{"formula": "the aqueous cleavage of the Si-N bond of Si(NH2)2(OH)-NHSiH3 (a cluster model of silicon nitride) by H3PO4", "case": "3 further explicit waters, etchant at 1 mol/L, associative path", "xc": "ωB97M-V/SMD//B3LYP-D4", "remark": "this method missed its lab check; probably overstates the barrier, as another protonated group would leave first; ωB97M-V's Si-N barriers are far below those from measured etch rates", "zero-point energy contribution to the Gibbs free energy of activation at 25 °C [kJ/mol]": -10.0, "thermal enthalpy contribution to the Gibbs free energy of activation at 25 °C [kJ/mol]": -4.1, "entropic contribution (−TΔS‡) to the Gibbs free energy of activation at 25 °C [kJ/mol]": 9.6}